Calculated properties

crystal, symmetry, system, functional, remark, result
Si-Si bond oxidation by H2SO5 in water (silicon cluster model Si(SiH3)2F-SiH3), -, "3 extra waters included explicitly, relative to the preassociated etchant at 1 M, multistep oxidation path", ωB97M-V/SMD//B3LYP-D4, this method missed its lab check, "overall free-energy barrier ΔG‡ (25 °C, largest climb from the reactants or any earlier minimum) 103.1 kJ/mol; decadic logarithm of the Eyring–Polanyi rate per bond in s⁻¹ at 25 °C with the pre-formed etchant complex at 1 mol dm⁻³ -5.3"
N_O with added H near the a-Al2O3/a-In3GaZn2O8 interface, -, 6.9 Å from interface 1 on the amorphous In3GaZn2O8 side, HSE06, one site in one model; not checked against measurements, "dissociation energy for release of a free H atom, defect charge q = 0 in both initial and final states 5.00 eV; energy required to remove the H atom to a free atom, with the Fermi level at the CBM of amorphous In3GaZn2O8 3.75 eV"
rearranged configuration of F-bearing a-HfO2 after HF adsorption at 5.0 molecules/nm², -, simulation cell with a 1.20 nm² cross-section parallel to the surface, HSE06//r2SCAN+rVV10, "a rebuilt layer, which a real surface needn't reach; one patch of a glass that a learned potential made", "E_vac(modified) − E_vac(unmodified), each relative to the potential deep in the slab -0.28 eV"
reaction Mo(C6H6)2* → Mo(cyclo[CCHCHCHCHCH])(C6H6)* + H* on Mo(111), -, -, harmonic transition-state theory on rev-vdW-DF2, "this method missed its lab check on barriers; an adsorbate's ring lies on the surface, and has nearly left its metal", "log10(k_rev/s⁻¹) at 300 °C, per site at unit coverages -26.0"
"amorphous multicomponent oxide with In, Ga and Zn cations in a mole ratio of 1:1:2", -, "Zn atom (bonded to 4 O; 3.94 Å from the defect) at interstitial H (charge -1; as a hydroxyl; nearest metals Zn at 2.5 Å, Zn at 2.5 Å, Zn at 2.7 Å, Ga at 2.8 Å and In at 3.1 Å)", r2SCAN, "such values missed their lab check; a learned potential made the glass; it may ionize in a larger cell; metals trap two of the electrons, and in HSE06 such forms are almost never as stable as charge +1; includes a lasting rearrangement of the glass", C_Q (e²qQ/h) of ⁶⁷Zn -19.7 MHz; EFG asymmetry parameter η 0.56
a single Mo adatom at an A step (with a square microfacet) of Pt(111), -, -, PBEsol, "the same calculation in r2SCAN+rVV10 missed its lab check on metal adatoms; functionals disagree on its spin; one such structure, met by chance", adsorption energy vs. the gas-phase atom in the incorporated or restructured geometry -7.411 eV
α-aluminium oxide, -, "N_O–Ge_Al center, charge +1, spin 1/2, about C1 symmetry, nucleus: N with 1 Ge at 1.85 Å and 3 Al at 1.92 to 2.10 Å, part of the defect and with the most spin", HSE06, -, ¹⁴N isotropic hyperfine coupling constant 22.7 MHz; dipolar hyperfine coupling T of ¹⁴N (A∥ = A_iso + 2T) 38.8 MHz; ¹⁴N quadrupole coupling constant e²qQ/h 5.35 MHz; EFG asymmetry parameter η 0.60; atomic spin population (Voronoi partitioning) 0.814 electrons; integrated s spin density inside the atomic PAW sphere 0.019 electrons
hydroxylated α-cristobalite SiO2(101) surface with a single-silanol density of 4.9 OH/nm², -, "etch step (*NH)2(*O)SiF + HF(g) + NH3(g) → (*NH)(*O)SiF2···*NH2 + NH3(g) (HF adding across the Si-N back bond, with NH3 as the proton's relay; NH in place of two of the site's O neighbours), simulation cell with a 1.63 nm² cross-section parallel to the surface", ωB97M-V//r2SCAN+rVV10 with a CCSD(T) cluster correction, r2SCAN+rVV10 missed its lab check on barriers; a higher saddle may lie on the way; the saddle covers only a later part of the step, "intrinsic activation energy (relative to the adsorbed reactant) 0.60 eV; ΔETS (relative to the separated reactants) -0.62 eV; Ea,overall (largest rise from any state to a later one, incl. desorption) 0.77 eV"
bare Al(111), -, "surface Al atom (bonded to 6 Al, and to F of the adsorbate; 0.4 Å above the adsorbate-free surface's top heavy atom; one of 2 alike) beside reacted MoF6 (split into F4Mo (on Al) and 2 × F (on Al)), coverage 0.91 per nm²", RPBE ΔSCF on r2SCAN+rVV10 geometries, "its lab check passed, but had no case like this; other products may be lower", "EB(Al 2p3/2) (EF = 0, calibrated to one experimental line) 73.29 eV; Al 2p3/2 relative binding energy (substrate line set to zero) 0.64 eV"
baddeleyite (zirconium oxide), -, "Ta_Zr–Ca_Zr center, charge 0, spin 1/2, about C1 symmetry, nucleus: Zr with 7 O at 2.07 to 2.22 Å, 2.22 Å from the atom with the most spin", HSE06, this charge is never the stable one; the isotropic part is numerically unsure by about 3 MHz; the isotropic part lacks core polarization, isotropic ⁹¹Zr HFCC 10.2 MHz
gaseous Hf(OMe)4(SMe2), -, name: (dimethyl sulfide)tetramethoxohafnium, ωB97X-D3(BJ), -, stockholder (Hirshfeld) charge on Hf 0.75 e; minimum q_Hirshfeld among the OMe ligands -0.25 e; most positive Hirshfeld (stockholder) charge on a coordinated methoxy group -0.22 e; Hirshfeld charge on the dimethyl sulphide ligand 0.22 e
bare rutile GeO2(110), -, "ordered monolayer of the phosphonic acid C4H11O3P (R-PO(OH)2 → RPO3H* + H*, R = butyl, H* on a surface anion), 3.74 molecules per nm², 2 per cell", rev-vdW-DF2, "sensitive to the slab's thickness; a proton has passed between the heads, so the equation gives their average form", tail gauche bond count 0 per cell; average number of bonds formed with the substrate 1.5 per molecule; average O–Ge bond length (molecule–surface) 1.93 angstrom
Ru monomer on Ta(110) with a quarter of the first-layer atoms replaced by Bi, -, -, PBEsol, "not checked against measurements; the adatom is metastable, as it's lower once it enters or rearranges the surface; it may sink or react before it hops; probably depends on the cell's size; the added element's arrangement is assumed", "Ea (exchange mechanism, adatom with surface atom) 0.499 eV"
Ge (Fd-3m) doped with 1.56 at.% substitutional Se (6.8×10²⁰ cm⁻³), -, "periodic neutral impurities, r2SCAN lattice of the undoped host, spin-orbit coupling neglected, conduction band minimum taken at the L point", HSE06 on r2SCAN geometries, not checked against measurements; its carriers are neither clearly free nor bound, calculated VBM-referenced mean energy of the in-gap impurity band (IB) 0.60 eV; calculated in-gap impurity band minimum (energy above the VBM) 0.05 eV; calculated upper edge of the in-gap impurity band relative to the VBM 0.77 eV; degree of filling of the impurity band in the forbidden gap 100 %; proportion of the impurity-induced gap states residing on selenium 9 %; total projected weight of the in-gap impurity states on Se's neighbors 30 %
layered hexagonal (held flat) GaN with Zn on 8.33% of the cation sites and Hf on 8.33% of the cation sites, -, "clamped to the wurtzite phase's (0001) plane at 0% biaxial strain, one quasi-random Ga40Zn4Hf4N48 cell", r2SCAN, not checked against measurements, unit-cell edge length a 3.227 angstrom; cell parameter c 5.057 angstrom
cubic diamond (carbon), -, "Ge_C–B_C center, ground-state structure at each charge state q", DD-r2SCAN, the pair may not be bound, "algebraically smallest eigenvalue of Pij, the elastic dipole tensor, in the -1 charge state with EF at the valence-band edge (positive if the crystal expands) 36.7 eV; middle eigenvalue of the elastic dipole tensor, charge state -1, EF at the valence band maximum (positive for lattice expansion) 36.7 eV; elastic dipole tensor, max. principal value (q = -1, EF at VBM, > 0 for expansion) 37.0 eV"
"rearranged form of bare β-Si3N4(0001), after replacing 2 N by 3 O at 1.3 places per nm²", -, simulation cell with a 1.50 nm² cross-section parallel to the surface, r2SCAN+rVV10, "a rebuilt layer, which a real surface needn't reach", "N_broken (back bonds, per cell) 8"
the gas-phase reaction Mo(N(CH3)2)4 + Si(NH2)4 → Mo(N(CH3)2)3(NH2) + Si(NH2)3(N(CH3)2), -, second reactant: a molecular model of an amino group; surface modeled: silicon nitride, PW6B95-D3(BJ)//ωB97X-D3(BJ), not checked against measurements, molar reaction enthalpy ΔrH at T = 298 K 22.7 kJ/mol
wet-etch step in which HF in water breaks the In-As bond of the InAs cluster model In(OH)2(H2O)-AsH2, -, "extra explicit waters: 3, etchant: 1 M, path: new group binds to the metal first", LC-ωPBE-D3(BJ)/SMD//B3LYP-D4, this method missed its lab check; includes the metal's uptake of water; the metal may hold too few waters, Gibbs free energy of the product complex relative to the separated reactants at 25 °C 11.4 kJ/mol
1T-hafnium disulphide, P-3m1, Ag_Hf defect, HSE06, less sure for a partly filled d or f shell, charge-state transition level (0/−) referenced to the VBM 0.34 eV; charge-state transition level (0/−) under the CBM 1.53 eV
amorphous In-Zn-O with In:Zn = 5:1, -, "O atom (bonded to 1 In and 2 Zn at 1.87 to 2.03 Å), quenched sample no. 6, free of defects", HSE06 on r2SCAN geometries, such values missed their lab check; a learned potential made the glass, ¹⁷O quadrupolar coupling constant C_Q 4.30 MHz
amorphous In-Ga-Zn oxide (In:Ga:Zn = 2:3:1), -, "O atom (bonded to 2 In and 2 Zn; 2.85 Å from the defect) at an O vacancy with one H 6.0 Å away (charge -1; as H on metal; the missing O was bonded to 1 In and 2 Ga; the metals nearest to the vacant site are In at 2.0 Å, Zn at 2.3 Å, Ga at 2.5 Å, Ga at 3.0 Å and In at 3.1 Å)", r2SCAN, "not checked against measurements; a learned potential made the glass; it may ionize in a larger cell; metals trap two of the electrons, and in HSE06 such forms are almost never as stable as charge +1; without the cell's charged background, about 0.2 eV higher per unit of positive charge; with the core hole its sign may differ", initial-state chemical shift of the O 1s binding energy from its mean in the defect-free film -0.31 eV; initial-state chemical shift of the O 1s XPS binding energy from the same atom's defect-free value 0.10 eV
β-gallia, -, "Li_Ga–F_O center, charge +1, spin 1, on the Ga site with 4 O at a mean 1.84 Å and the O site with 3 Ga at a mean 1.91 Å, about Cs symmetry, nucleus: F with 1 Li at 1.88 Å and 2 Ga at 2.04 Å, part of the defect, 3.02 Å from the atom with the most spin", PBEsol on HSE06 geometries, -, atomic spin population (Voronoi partitioning) 0.002 electrons
hydroxyl-covered anatase TiO2(001) with a terminal OH density of 4.7 × 10¹⁴ cm⁻², -, "Br atom (in Br3Ti; bonded to Ti; one of 2 alike) of the adsorbed product of the step O-H* + TiBr4 → O-TiBr3* + HBr, coverage = 0.78/nm2", r2SCAN on r2SCAN+rVV10 geometries, the real surface's full reconstruction is left out; the product may have lower forms, Bader atomic charge q(Br) in the electronic ground state -0.49 e; atoms-in-molecules (AIM) charge on Br with the core vacancy present and its charge counted 0.12 e; gain in QTAIM electron population of the adsorbate due to the core hole (exaggerates the charge transfer) 0.21; spread of initial-state Br 3d5/2 binding-energy shifts over like sites (maximum minus minimum) 0.09 eV